First-principles data

tetragonal HfAu4 intermetallic [I4/m]; PET-OMAD-S (machine-learned potential) (remark: without LO-TO splitting); top optical phonon 139 cm-1
Cd2Zn4SeTe5 [P3m1]; Stillinger-Weber (force field) (remark: without LO-TO splitting); top optical phonon 293 cm-1
tetragonal V7Sn intermetallic [I4/mmm]; MACE-MPA-0 (machine-learned potential) (remark: without LO-TO splitting); top optical phonon 257 cm-1
hexagonal scandium gold gallium germanide (Sc3AuGa3Ge2) [P-62m]; GGA-PBEsol (remark: without LO-TO splitting); top optical phonon 244 cm-1
trigonal PbGe14Si [P3m1]; PET-OMat-S (machine-learned potential) (remark: without LO-TO splitting); top optical phonon 366 cm-1
tetragonal Mn2Hf2CSi2 [I4/mmm]; HSE (remark: doubtful; without LO-TO splitting); top optical phonon 744 cm-1
tetragonal hafnium cobalt nickel silicide (Hf2Co3NiSi4) [P-4m2]; GGA-PBEsol (remark: without LO-TO splitting); top optical phonon 528 cm-1
orthorhombic Cu2Fe5Pd intermetallic [Imm2]; SevenNet-0 (machine-learned potential) (remark: without LO-TO splitting); top optical phonon 307 cm-1